Computed values

## GeSiO4 (space group P2_12_12), (100) in-plane biaxial strain of -1.2%
PBEsol results
E_strained − E_unstrained: 4.518 meV per atom
mean in-plane stress (negative in compression): -6.799 GPa

## Si7C3Ge4 (space group R3m), (0001) in-plane biaxial strain of -3%
PET-OMat-S (machine-learned potential) results
E_strained − E_unstrained: 11.95 meV per atom
mean in-plane stress (negative in compression): -3.587 GPa

## Ta2O5 (space group C2/m), under uniaxial strain of -0.8% in the [010] direction
PBEsol results
E_strained − E_unstrained: 0.149 meV per atom
uniaxial normal stress (compression negative): -0.527 GPa

## Na2SeO3 (space group P321), +2.25% biaxial strain parallel to (0001), zero out-of-plane strain
PET-OMat-S (machine-learned potential) results
E_strained − E_unstrained: 4.836 meV per atom
mean in-plane stress (negative in compression): 2.156 GPa

## Sc2AlBiO6 (space group R3), (0001) in-plane biaxial strain of +1%
PBEsol results
E_strained − E_unstrained: 2.518 meV per atom
mean in-plane stress (negative in compression): 3.632 GPa

## ZrSi2O6 (space group C222), +2.4% biaxial strain parallel to (001), zero out-of-plane strain
PBEsol results
E_strained − E_unstrained: 12.68 meV per atom
mean in-plane stress (negative in compression): 4.942 GPa

## Ga2AlP3 (space group Imm2), strained +6.75% in shear between [001] and [100]
LDA results
E_strained − E_unstrained: 18.84 meV per atom
shear stress: 4.471 GPa

## Sr3ZrHf2O9 (space group P4/mmm), -1.5% biaxial strain in the (110) plane
r2SCAN results
E_strained − E_unstrained: 7.248 meV per atom
mean in-plane stress (negative in compression): -5.472 GPa

## BaSrZr2O6 (space group P4/mmm), under uniaxial strain of +2.4% in the [001] direction
r2SCAN results
E_strained − E_unstrained: 6.963 meV per atom
uniaxial normal stress (compression negative): 6.372 GPa

## BiSb3Te6 (space group R3m), under uniaxial strain of -1.2% in the [1-100] direction
PET-OMat-S+D3(BJ) (machine-learned potential) results
E_strained − E_unstrained: 0.539 meV per atom
uniaxial normal stress (compression negative): -0.420 GPa

## Sr3ZrTi2O9 (space group P-3m1), strained +0.75% in shear between [11-20] and [0001]
PBEsol results
E_strained − E_unstrained: 0.258 meV per atom
shear stress: 0.875 GPa

## Ba2PbSnO6 (space group P4/mmm), (001) in-plane biaxial strain of -1.5%
PBE results
E_strained − E_unstrained: 5.870 meV per atom
mean in-plane stress (negative in compression): -3.973 GPa

## CaTi4P6O24 (space group R-3), +2.25% [0001] uniaxial strain, lateral dimensions fixed
PET-OMAD-S (machine-learned potential) results
E_strained − E_unstrained: 2.989 meV per atom
uniaxial normal stress (compression negative): 3.245 GPa

## InGaAlSb3 (space group Imm2), under uniaxial strain of +0.5% in the [001] direction
PBEsol results
E_strained − E_unstrained: 0.119 meV per atom
uniaxial normal stress (compression negative): 0.240 GPa

## TaRuIrCo (space group Pmmm), (100) in-plane biaxial strain of -1%
PET-OMat-S (machine-learned potential) results
E_strained − E_unstrained: 3.008 meV per atom
mean in-plane stress (negative in compression): -3.552 GPa

## Cu2InAlO4 (space group P-3m1), (10-10) in-plane biaxial strain of -2%
PET-OMAD-S+D3(BJ) (machine-learned potential) results
E_strained − E_unstrained: 10.22 meV per atom
mean in-plane stress (negative in compression): -7.208 GPa